Calculated properties

Formula; Method; Remark; Insulator density [g/cm3]; Insulator ε∞
a-Sc₀.₆Si₀.₄O₁.₇/4H-SiC interface; r2SCAN meta-GGA; a learned potential made the glass; 2.99; 3.14
a-LaScO₃/4H-SiC interface; r2SCAN meta-GGA; a learned potential made the glass; 5.05; 4.16